WSn3S5Se3 (space group Cm), neutral Se vacancy (site 2 of 3), 24-atom cell, from the pure elements by PET-OMat-S (machine-learned potential) → defect formation energy -0.2 eV
Au8Al (space group C2/m), neutral carbon interstitial defect (C_i), 27-atom cell, Au-rich by PBEsol → defect formation energy 3.7 eV
Ni2Al9 (space group P2_1/c), neutral antisite aluminum on the nickel sublattice (Al_Ni), 44-atom cell, Al-rich by SG4 (remark: doubtful: it includes the strain energy of another functional's geometry) → defect formation energy 1.3 eV
Y3Sb (space group P1), neutral Y vacancy (14-fold site), 32-atom cell, Y-rich by HSE06 (remark: doubtful: it includes the strain energy of another functional's geometry) → defect formation energy 2.2 eV
CsKAgSb (space group P21/m), neutral Sb interstitial, 32-atom cell, from the pure elements by BEEF-vdW (remark: doubtful: it includes the strain energy of another functional's geometry) → defect formation energy 1.4 eV
CdSnGeO5 (space group C2/c), neutral tin vacancy (V_Sn), 32-atom cell, from the pure elements by BEEF-vdW (remark: doubtful: it includes the strain energy of another functional's geometry) → defect formation energy 10.7 eV
NiCu2Al4 (space group I4/mmm), neutral antisite aluminum on the nickel sublattice (Al_Ni), 28-atom cell, from the pure elements by PBEsol → defect formation energy 2.4 eV
ZrMoS4 (space group P-3m1), neutral S interstitial, 48-atom cell, from the pure elements by PET-OMat-S (machine-learned potential) (remark: doubtful: it includes the strain energy of another functional's geometry) → defect formation energy 1.5 eV
Mg6In2N (space group Fm-3m), neutral antisite indium on the nitrogen sublattice (In_N), 72-atom cell, from the pure elements by HSE06 (remark: doubtful: it includes the strain energy of another functional's geometry) → defect formation energy 3.4 eV
HfZr2NbZn8 (space group Cm), neutral zirconium vacancy (V_Zr) (next to 1 Hf, 12 Zn and 3 Zr), 36-atom cell, from the pure elements by LDA (remark: doubtful: it includes the strain energy of another functional's geometry) → defect formation energy 2.7 eV
TiPt4Se5Te5 (space group P3m1), neutral Ti interstitial, 45-atom cell, from the pure elements by vdW-DF-C09 (remark: doubtful: it includes the strain energy of another functional's geometry) → defect formation energy -1.6 eV
Y2TaNbSi2 (space group P-4m2), neutral Y interstitial, 24-atom cell, from the pure elements by r2SCAN-L (remark: doubtful: it includes the strain energy of another functional's geometry) → defect formation energy 4.0 eV